Within HSE12, CsRbMgSe₂ (space group No. 119) is found to have a threshold energy for strong absorption (10 per micrometer) of 3.384 eV, a reflectance R at λ = 589 nm of 13.61 %, an index of refraction at 589 nm of 2.169, a k at 589 nm of 0.000, an index of refraction at 193 nm of 1.506 and a k at 193 nm of 1.177.
Within LAK, Pb₆SiO₈ (space group No. 216) is found to have a threshold energy for strong absorption (10 per micrometer) of 3.456 eV, a reflectance R at λ = 589 nm of 15.39 %, an index of refraction at 589 nm of 2.291, a k at 589 nm of 0.000, an index of refraction at 193 nm of 1.563 and a k at 193 nm of 1.475.
Within rMGGAC, LiSr₂NS (space group No. 123) is found to have a threshold energy for strong absorption (10 per micrometer) of 2.777 eV, a reflectance R at λ = 589 nm of 17.73 %, an index of refraction at 589 nm of 2.450, a k at 589 nm of 0.093, an index of refraction at 193 nm of 1.957 and a k at 193 nm of 0.955.
KBiS₂ (space group No. 164) was studied in revPBE0, where its threshold energy for strong absorption (10 per micrometer) equals 3.581 eV, its reflectance R at λ = 589 nm equals 21.98 %, its index of refraction at 589 nm equals 2.765, its k at 589 nm equals 0.000, its index of refraction at 193 nm equals 1.202 and its k at 193 nm equals 3.365.
Ba₂MgSe₃ (space group No. 71) was studied in TASK, where its threshold energy for strong absorption (10 per micrometer) equals 4.199 eV, its reflectance R at λ = 589 nm equals 13.28 %, its index of refraction at 589 nm equals 2.147, its k at 589 nm equals 0.000, its index of refraction at 193 nm equals 2.595 and its k at 193 nm equals 0.955.
Bi₃O₄Br (space group No. 123) was studied in evGW0@r2SCAN, where its threshold energy for strong absorption (10 per micrometer) equals 3.868 eV, its reflectance R at λ = 589 nm equals 18.50 %, its index of refraction at 589 nm equals 2.509, its k at 589 nm equals 0.000, its index of refraction at 193 nm equals 2.663 and its k at 193 nm equals 1.526.
Within HSE06 hybrid DFT, Sc₃RbCu₂O₆ (space group No. 12) is found to have a threshold energy for strong absorption (10 per micrometer) of 4.794 eV, a reflectance R at λ = 589 nm of 10.74 %, an index of refraction at 589 nm of 1.975, a k at 589 nm of 0.000, an index of refraction at 193 nm of 2.198 and a k at 193 nm of 0.770.
Within WC, PbBiO₂I (space group No. 107) is found to have a threshold energy for strong absorption (10 per micrometer) of 2.709 eV, a reflectance R at λ = 589 nm of 28.95 %, an index of refraction at 589 nm of 3.328, a k at 589 nm of 0.082, an index of refraction at 193 nm of 1.856 and a k at 193 nm of 1.768.
Within TASK, LiAuO2 (space group C2/m) is found to have a threshold energy for strong absorption (10 per micrometer) of 2.791 eV, a reflectance R at λ = 589 nm of 18.00 %, an index of refraction at 589 nm of 2.474, a k at 589 nm of 0.000, an index of refraction at 193 nm of 1.683 and a k at 193 nm of 0.796.
Within HSE06 hybrid DFT, CaSn₂S₃ (space group No. 139) (remark: doubtful: the k-mesh, or the interpolation on it, may be too coarse) is found to have a threshold energy for strong absorption (10 per micrometer) of 1.119 eV.
Within HLE17, 1T-SnSe₂ is found to have a threshold energy for strong absorption (10 per micrometer) of 1.762 eV, a reflectance R at λ = 589 nm of 34.24 %, an index of refraction at 589 nm of 3.615, a k at 589 nm of 0.832, an index of refraction at 193 nm of 1.672 and a k at 193 nm of 2.617. Experimentally, it has a refractive index of 3.26 (in the basal plane).
LuAgF₄ (space group No. 123) was studied in HSE06 hybrid DFT, where its threshold energy for strong absorption (10 per micrometer) equals 7.552 eV, its reflectance R at λ = 589 nm equals 4.288 %, its index of refraction at 589 nm equals 1.522, its k at 589 nm equals 0.000, its index of refraction at 193 nm equals 1.668 and its k at 193 nm equals 0.026.
Within HSE06 hybrid DFT, NaInF₂Cl₂ (space group No. 123) is found to have a threshold energy for strong absorption (10 per micrometer) of 5.996 eV, a reflectance R at λ = 589 nm of 4.541 %, an index of refraction at 589 nm of 1.542, a k at 589 nm of 0.000, an index of refraction at 193 nm of 1.768 and a k at 193 nm of 0.202.
LaAgF₄ (space group No. 123) was studied in HSE06 hybrid DFT, where its threshold energy for strong absorption (10 per micrometer) equals 7.681 eV, its reflectance R at λ = 589 nm equals 4.283 %, its index of refraction at 589 nm equals 1.522, its k at 589 nm equals 0.000, its index of refraction at 193 nm equals 1.667 and its k at 193 nm equals 0.015.
Within DFT-LDA, MgHfIrAl (space group No. 216) is found to have a threshold energy for strong absorption (10 per micrometer) of 1.670 eV, a reflectance R at λ = 589 nm of 47.15 %, an index of refraction at 589 nm of 4.964, a k at 589 nm of 1.415, an index of refraction at 193 nm of 1.541 and a k at 193 nm of 2.800.
Within B3LYP, KRbHgTe (space group No. 216) is found to have a threshold energy for strong absorption (10 per micrometer) of 3.006 eV, a reflectance R at λ = 589 nm of 20.35 %, an index of refraction at 589 nm of 2.644, a k at 589 nm of 0.000, an index of refraction at 193 nm of 2.226 and a k at 193 nm of 0.846.
Within mTASK, NaO (space group P42/mnm) is found to have a threshold energy for strong absorption (10 per micrometer) of 9.315 eV, a reflectance R at λ = 589 nm of 1.952 %, an index of refraction at 589 nm of 1.325, a k at 589 nm of 0.000, an index of refraction at 193 nm of 1.379 and a k at 193 nm of 0.005.
Within HSE06 hybrid DFT, Li2SrPbAs2 (space group P-3m1) is found to have a threshold energy for strong absorption (10 per micrometer) of 1.701 eV, a reflectance R at λ = 589 nm of 51.27 %, an index of refraction at 589 nm of 5.287, a k at 589 nm of 1.968, an index of refraction at 193 nm of 1.328 and a k at 193 nm of 1.718.
YAuO2 (space group R-3m) was studied in r2SCAN meta-GGA, where its threshold energy for strong absorption (10 per micrometer) equals 3.142 eV, its reflectance R at λ = 589 nm equals 17.79 %, its index of refraction at 589 nm equals 2.459, its k at 589 nm equals 0.000 and its k at 193 nm equals 0.887.
CuAlO₂ (space group No. 166) was studied in CAM-B3LYP, where its threshold energy for strong absorption (10 per micrometer) equals 7.468 eV, its reflectance R at λ = 589 nm equals 7.741 %, its index of refraction at 589 nm equals 1.771, its k at 589 nm equals 0.000, its index of refraction at 193 nm equals 1.992 and its k at 193 nm equals 0.000.
Sr₃Lu₂O₅Te (space group No. 123) was studied in r2SCAN+rVV10, where its threshold energy for strong absorption (10 per micrometer) equals 4.043 eV, its reflectance R at λ = 589 nm equals 14.93 %, its index of refraction at 589 nm equals 2.259, its k at 589 nm equals 0.000, its index of refraction at 193 nm equals 2.197 and its k at 193 nm equals 1.626.
LiSrP (space group No. 194) (in the LiSrAs lattice) was studied in DD-RSH-CAM, where its threshold energy for strong absorption (10 per micrometer) equals 2.874 eV, its reflectance R at λ = 589 nm equals 25.84 %, its index of refraction at 589 nm equals 3.067, its k at 589 nm equals 0.010, its index of refraction at 193 nm equals 1.752 and its k at 193 nm equals 1.879.
Within DFT (PBEsol), Rb₂TiF₆ (space group No. 225) (in the Cs₂TiF₆ lattice) is found to have a threshold energy for strong absorption (10 per micrometer) of 5.363 eV, a reflectance R at λ = 589 nm of 4.650 %, an index of refraction at 589 nm of 1.550, a k at 589 nm of 0.000, an index of refraction at 193 nm of 1.599 and a k at 193 nm of 0.446.
Within rMGGAC, alpha-AgGaO₂ is found to have a threshold energy for strong absorption (10 per micrometer) of 3.397 eV, a reflectance R at λ = 589 nm of 17.17 %, an index of refraction at 589 nm of 2.415, a k at 589 nm of 0.000, an index of refraction at 193 nm of 1.054 and a k at 193 nm of 1.080.